{"compound": "SiAs5", "space_group": "P2/m", "system": "gap: HSE06, wavelength: 589, thickness: 500", "method": "r2SCAN with independent particles and HSE06's gap, where absorption reaches 1 per μm", "remark": "by direct transitions alone, 0.24 eV above the indirect gap", "absorption onset (α = 1 μm⁻¹) [eV]": 1.16}
{"compound": "monoclinic Lu2Sn4O7", "space_group": "P21", "method": "r2SCAN with independent particles and HSE06's gap, where absorption reaches 1 per μm", "remark": "by direct transitions alone, 0.08 eV above the indirect gap", "absorption onset (α = 1 μm⁻¹) [eV]": 2.68}
{"compound": "monoclinic Pb2HfTiO6", "space_group": "P21/c", "system": "gap: HSE06, wavelength: 532, thickness: 500", "method": "r2SCAN with independent particles and HSE06's gap, where absorption reaches 1 per μm", "remark": "0.61 eV above the gap", "absorption onset (α = 1 μm⁻¹) [eV]": 4.10}
{"compound": "Ti4O5", "space_group": "I4/m", "method": "r2SCAN+U with independent particles and r2SCAN+U's gap, where absorption reaches 1 per μm", "remark": "by direct transitions alone, 0.46 eV above the indirect gap", "absorption onset (α = 1 μm⁻¹) [eV]": 1.03}
{"compound": "tetragonal ZnPtW2S8", "space_group": "P42/mcm", "method": "r2SCAN with independent particles and HSE06's gap, where absorption reaches 1 per μm", "remark": "by direct transitions alone, 0.72 eV above the indirect gap", "absorption onset (α = 1 μm⁻¹) [eV]": 2.49}
{"compound": "CaIn2O4", "space_group": "Fd-3m", "system": "gap: HSE06, wavelength: 589, thickness: 500", "method": "r2SCAN with independent particles and HSE06's gap, where absorption reaches 1 per μm", "remark": "0.79 eV above the gap", "absorption onset (α = 1 μm⁻¹) [eV]": 4.40}
{"compound": "LaScNb6O12", "space_group": "P-31m", "system": "gap: own, wavelength: 1550, thickness: 500", "method": "r2SCAN with independent particles and r2SCANh's gap, where absorption reaches 1 per μm", "absorption onset (α = 1 μm⁻¹) [eV]": 1.92}
{"compound": "orthorhombic CuSbTeSe", "space_group": "Pnma", "method": "r2SCAN with independent particles and HSE06's gap, where absorption reaches 1 per μm", "remark": "by direct transitions alone, 0.17 eV above the indirect gap", "absorption onset (α = 1 μm⁻¹) [eV]": 1.31}
{"compound": "orthorhombic CuFeO(PO4)", "space_group": "Pnma", "system": "gap: own, wavelength: 589, thickness: 30", "method": "r2SCAN+U with independent particles and r2SCAN+U's gap, where absorption reaches 1 per μm", "remark": "0.37 eV above the gap", "absorption onset (α = 1 μm⁻¹) [eV]": 1.79}
{"compound": "MnAl2Sb2Te", "space_group": "P3m1", "system": "gap: HSE06, wavelength: 248, thickness: 500", "method": "r2SCAN+rVV10 with independent particles and HSE06's gap, where absorption reaches 1 per μm", "remark": "by direct transitions alone, 0.28 eV above the indirect gap", "absorption onset (α = 1 μm⁻¹) [eV]": 2.15}
{"compound": "chalcopyrite ZnGeAs2", "space_group": "I-42d", "system": "gap: own, wavelength: 589, thickness: 500", "method": "r2SCAN with independent particles and r2SCANh's gap, where absorption reaches 1 per μm", "absorption onset (α = 1 μm⁻¹) [eV]": 1.25}
{"compound": "rhombohedral indium monoselenide", "method": "r2SCAN+rVV10 with independent particles and HSE06's gap, where absorption reaches 1 per μm", "absorption onset (α = 1 μm⁻¹) [eV]": 1.25}
{"compound": "orthorhombic RbKAuSb", "space_group": "Pmmn", "method": "r2SCAN+rVV10 with independent particles and HSE06's gap, where absorption reaches 1 per μm", "remark": "0.37 eV above the gap", "absorption onset (α = 1 μm⁻¹) [eV]": 1.91}
{"compound": "Ba6Y17InO32", "space_group": "Pm", "method": "r2SCAN+rVV10 with independent particles and HSE06's gap, where absorption reaches 1 per μm", "remark": "by direct transitions alone, 0.83 eV above the indirect gap", "absorption onset (α = 1 μm⁻¹) [eV]": 3.56}
{"compound": "orthorhombic NbMoO4", "space_group": "P21212", "method": "r2SCAN+U with independent particles and r2SCAN+U's gap, where absorption reaches 1 per μm", "remark": "by direct transitions alone, 0.28 eV above the indirect gap", "absorption onset (α = 1 μm⁻¹) [eV]": 1.77}
{"compound": "triclinic tetratitanium heptoxide (Ti4O7)", "space_group": "P1", "system": "gap: own, wavelength: 589, thickness: 30", "method": "r2SCAN+U with independent particles and r2SCAN+U's gap, where absorption reaches 1 per μm", "remark": "by direct transitions alone, 0.05 eV above the indirect gap", "absorption onset (α = 1 μm⁻¹) [eV]": 0.66}
{"compound": "Ga4Se3", "space_group": "Pnnm", "method": "r2SCAN with independent particles and HSE06's gap, where absorption reaches 1 per μm", "absorption onset (α = 1 μm⁻¹) [eV]": 0.86}
{"compound": "monoclinic Be3Si6H8F6", "space_group": "C2", "method": "r2SCAN with independent particles and HSE06's gap, where absorption reaches 1 per μm", "remark": "0.52 eV above the gap", "absorption onset (α = 1 μm⁻¹) [eV]": 3.75}
{"compound": "rhombohedral Ga2Ge2TeSe", "space_group": "R3m", "method": "r2SCAN+D4 with independent particles and HSE06's gap, where absorption reaches 1 per μm", "absorption onset (α = 1 μm⁻¹) [eV]": 1.01}
{"compound": "orthorhombic Cu2CdSiTe2Se2", "space_group": "Fmm2", "method": "r2SCAN with independent particles and HSE06's gap, where absorption reaches 1 per μm", "absorption onset (α = 1 μm⁻¹) [eV]": 1.31}
{"compound": "monoclinic YSiHBrF3", "space_group": "Pm", "method": "r2SCAN with independent particles and HSE06's gap, where absorption reaches 1 per μm", "absorption onset (α = 1 μm⁻¹) [eV]": 3.72}
{"compound": "tetragonal LiLaInNbN4", "space_group": "I-4", "method": "r2SCAN with independent particles and HSE06's gap, where absorption reaches 1 per μm", "remark": "by direct transitions alone, 0.54 eV above the indirect gap", "absorption onset (α = 1 μm⁻¹) [eV]": 3.59}
{"compound": "rhombohedral FeGaRh2O6", "space_group": "R3", "method": "r2SCAN+U with independent particles and r2SCAN+U's gap, where absorption reaches 1 per μm", "remark": "by direct transitions alone, 0.04 eV above the indirect gap", "absorption onset (α = 1 μm⁻¹) [eV]": 1.60}
{"compound": "monoclinic CaYNbVO6", "space_group": "Pc", "system": "gap: own, wavelength: 589, thickness: 30", "method": "r2SCAN+U with independent particles and r2SCAN+U's gap, where absorption reaches 1 per μm", "absorption onset (α = 1 μm⁻¹) [eV]": 1.25}
{"compound": "orthorhombic Ga2Se3", "space_group": "Imm2", "method": "r2SCAN with independent particles and HSE06's gap, where absorption reaches 1 per μm", "remark": "by direct transitions alone, 0.45 eV above the indirect gap", "absorption onset (α = 1 μm⁻¹) [eV]": 1.94}
{"compound": "monoclinic molybdenum dichloride dioxide (MoO2Cl2)", "space_group": "C2/m", "method": "r2SCAN with independent particles and HSE06's gap, where absorption reaches 1 per μm", "remark": "0.53 eV above the gap", "absorption onset (α = 1 μm⁻¹) [eV]": 3.52}
{"compound": "beta-bismuth ferrite", "system": "gap: HSE06, wavelength: 496, thickness: 200", "method": "r2SCAN+U with independent particles and HSE06's gap, where absorption reaches 1 per μm", "remark": "by direct transitions alone, 0.21 eV above the indirect gap", "absorption onset (α = 1 μm⁻¹) [eV]": 3.14}
{"compound": "trigonal Mg19BeSe20", "space_group": "P3m1", "system": "gap: G0W0, wavelength: 589, thickness: 500", "method": "r2SCAN with independent particles and G0W0's gap, where absorption reaches 1 per μm", "remark": "by direct transitions alone, 1.79 eV above the indirect gap", "absorption onset (α = 1 μm⁻¹) [eV]": 3.48}